Calculated properties

compound	space group	system	functional	remark	result	measured
Al$_{4}$O$_{9}$V$_{2}$	P$\bar{3}$c1, no. 165	-	r²SCAN+U	-	volume 9.1 Å³ per atom	-
corundum-type thallium(III) oxide	-	-	derived from VASP (r²SCAN) and from the RPA on formation and cohesion (on r²SCAN's orbitals)	-	absolute difference between the RPA and DFT formation energies 0.024 eV atom⁻¹	-
NiAs-type IrSb	-	compare: mixture	RPBE	-	GGA-RPBE atomic volume 20.33 Å³ per atom; formation energy computed using the RPBE functional -0.156 eV atom⁻¹	-
B$_{2}$Nb$_{3}$(111) slab	P4/mbm, no. 127	-	r²SCAN	-	work function 4.35 eV	B2Nb3 (P4/mbm): work function = 3.3 eV (thermionic emission)
NaLa2RuO6	P21/c	(011) surface	r²SCAN	-	ionisation energy 3.57 eV	-
BiO$_{2}$Rb	C2/c, no. 15	-	HSE	-	theoretical smallest direct gap 3.05 eV	-
H$_{5}$Mg$_{2}$Ni$_{2}$(110) slab	P4/mmm, no. 123	no spin	GGA-PBEsol	-	E$_{surf}$ 0.91 J/m^2	-
AgBa$_{2}$F$_{2}$InP$_{2}$	P$\bar{4}$m2, no. 115	-	HSE	-	theoretical smallest direct gap 1.02 eV; ρ 5.62 g cm⁻³; energy relative to competing phases 7 meV per atom	-
O$_{10}$Si$_{3}$SrY$_{2}$	P$\bar{1}$, no. 2	-	r²SCAN	-	shear elastic modulus 50 GPa; elastic modulus 129 GPa	-
ordered Sr$_{0.25}$Ca$_{0.75}$O	Cmmm, no. 65	-	r²SCANh	-	ΔE$_{f}$ -3.13 eV atom⁻¹	-
Hf$_{5}$Si$_{3}$	P6$_{3}$/mcm, no. 193	-	r²SCAN	-	ΔE$_{f}$ -0.79 eV atom⁻¹	formation enthalpy = -559 kJ/mol (298 K)
Br$_{6}$Na$_{3}$Sc	P$\bar{3}$1c, no. 163	-	diffusion Monte Carlo on cohesion (with LDA's fixed nodes, against r²SCAN)	-	cohesive energy correction ΔE$_{coh}$ from diffusion quantum Monte Carlo 0.05 eV atom⁻¹	-
Ir$_{7}$Sc$_{4}$Si$_{6}$	Im$\bar{3}$m, no. 229	-	r²SCAN	-	ω$_{log}$ (r2SCAN) 20.4 meV; r2SCAN-calculated λ × mean-squared phonon energy 194 meV²	-
CaIr2Si2	I4/mmm	no spin	r²SCAN	-	ρ 9.58 g cm⁻³; E$_{coh}$ 6.16 eV atom⁻¹; DOS(E$_{F}$) 0.255 per eV per atom	-
BaI$_{3}$Rb(01$\bar{1}$2) slab	R$\bar{3}$, no. 148	-	r²SCAN	-	E$_{surf}$ 0.13 J/m^2	-
beta-Al$_{12}$Mg$_{17}$	-	-	r²SCAN	-	shear elastic modulus 28 GPa; elastic modulus 71 GPa	Young's modulus = 75.8 GPa (β, precipitate in AZ 61 alloy, 4 mN peak load, nanoindentation)
Fe$_{4}$Li$_{8}$O$_{11}$	P1, no. 1	-	r²SCAN+U	-	volume 9.2 Å³ per atom	-
monoclinic YAM	-	-	G0W0 with spin-orbit coupling	-	theoretical E$_{g}$ 6.83 eV	-
CF$_{2}$O$_{3}$S$_{2}$	P3$_{1}$21, no. 152	-	r²SCAN+rVV10	-	magnetization M 0.00 μB/atom	-
CdH$_{2}$Sc$_{2}$	I4/mmm, no. 139	-	the RPA on the bulk modulus (on r²SCAN's orbitals)	-	B$_{0}$ (RPA) 85 GPa	-
Nb$_{7}$Zr(11$\bar{2}$0) slab	R$\bar{3}$m, no. 166	-	r²SCAN	-	E$_{surf}$ 2.08 J/m^2	-
GdZnGe	P63/mmc	(11-28) surface	r²SCAN	-	E$_{surf}$ 1.28 J/m^2	-
C$_{4}$CrSc$_{3}$	Immm, no. 71	-	r²SCAN	-	largest atomic magnetic moment 2.26 μB; saturation magnetization 0.00 T; absolute DOS spin polarization at E$_{F}$ 0.00 %; magnetic energy difference ΔE = E$_{other}$ − E$_{FM}$ (lowest-energy other order) -272 meV per magnetic atom	-
CuGeNO	Pmc2$_{1}$, no. 26	-	r²SCAN	-	volume 13.2 Å³ per atom	-
BLiO$_{3}$Zn	Cc, no. 9	-	HSE	-	theoretical smallest direct gap 5.98 eV	-
AlCu$_{2}$Nd	P6$_{3}$/mmc, no. 194	-	r²SCAN	-	ΔE$_{f}$ -0.34 eV atom⁻¹	-
FeB-type manganese monoboride	-	-	r²SCAN, under hydrostatic pressure	-	hydrostatic bulk modulus 268 GPa	-
FeGa2Se4	P-42m	-	r²SCAN	-	bulk modulus B$_{0}$ 47 GPa	-
H$_{5}$Li$_{4}$Ru	I4/m, no. 87	-	r²SCAN	the crystal is unstable	decomposition energy per H$_{2}$ released 1.28 eV per molecule	-
BaS$_{3}$Te	Pnma, no. 62	-	r²SCAN+rVV10	-	magnetization M 0.00 μB/atom	-
holmium oxytelluride	I4/mmm, no. 139	-	r²SCAN	-	ρ 8.65 g cm⁻³; energy relative to competing phases -113 meV per atom	-
Fe$_{3}$Ga$_{2}$Mn$_{3}$	Pmmm, no. 47	-	r²SCAN	-	ρ 7.50 g cm⁻³; energy relative to competing phases 35 meV per atom; E$_{coh}$ 3.78 eV atom⁻¹; DOS(E$_{F}$) 0.40 per eV per atom	-